r²SCAN gives LiSrLaTeO6 (space group Pc) a bulk modulus of 88 GPa. r2SCAN+rVV10 predicts that Tl2Se3 (space group R-3m) has a bulk modulus of 46 GPa. r²SCAN predicts that Ca2Ge4O9 (space group P-1) has a bulk modulus of 55 GPa. r²SCAN gives MgPtIn (space group F-43m) a bulk modulus of 93 GPa. r2SCAN+U predicts that LaMoO5 (space group P-1) has a bulk modulus of 67 GPa. r²SCAN predicts that Zr2Cu2GeSi (space group I4mm) has a bulk modulus of 146 GPa. r²SCAN predicts that TaVB2 (space group Cmcm) has a bulk modulus of 294 GPa. r²SCAN gives W14Os3Ir15 (space group P1) a bulk modulus of 366 GPa. r2SCAN+rVV10 gives Th2O2TeS (space group P4/nmm) a bulk modulus of 59 GPa. r²SCAN predicts that MgTh2N3 (space group Immm) has a bulk modulus of 170 GPa. r2SCAN+U predicts that Ca8Ni15SiO24(O2)8 (space group Cm) has a bulk modulus of 87 GPa. GGA-PBEsol gives TaFe2Cu3 (space group P6/mmm) a bulk modulus of 185 GPa. r²SCAN predicts that Ti3Mo2 (space group R-3m) has a bulk modulus of 165 GPa. r²SCAN gives VMoC (space group P21/c) a bulk modulus of 284 GPa. r2SCAN+rVV10 gives Na2Ba9Sn3O4 (space group Cmmm) a bulk modulus of 39 GPa. r2SCAN+rVV10 gives Cs3Ca2Br2Cl5 (space group I4/mmm) a bulk modulus of 23 GPa. r²SCAN predicts that Ta3Au4 (space group P4/nmm) has a bulk modulus of 191 GPa. r²SCAN predicts that SnV2Br6 (space group P2/m) has a bulk modulus of 16 GPa. r²SCAN predicts that MnTi2O4 (space group Pnnm) has a bulk modulus of 176 GPa. r²SCAN predicts that Ti15Ga5Sn4 (space group Cmcm) has a bulk modulus of 118 GPa. r²SCAN gives Sr3PtHf2O9 (space group P21/c) a bulk modulus of 174 GPa. r²SCAN predicts that Sr3La5Al8O24 (space group Pm-3m) has a bulk modulus of 196 GPa. r²SCAN gives Th2HfTaON5 (space group Pc) a bulk modulus of 214 GPa. r²SCAN gives ZnGa2SnN4 (space group Pc) a bulk modulus of 174 GPa.